Calculated properties

[r2SCAN+D3(BJ)-ATM] Li2ZrCl6 in R-3: ε(0) = 7.8
[GGA-PBEsol] BaTaNbO6 in Cm, -0.75% uniaxial strain along [001]: lowest optical phonon frequency at Γ (imaginary shown as negative) = 79.54 cm^-1, direction-averaged optical dielectric constant = 4.101, static refractive index n(0) averaged over directions = 2.025
[r²SCAN] SrIn2PbCl6 in R3: directionally averaged hole effective mass (harmonic mean) = 2.692 mₑ
[r²SCAN] cubic BAs in F-43m, -1.5% uniaxial strain along [001]: lowest optical phonon frequency at Γ (imaginary shown as negative) = 702.7 cm^-1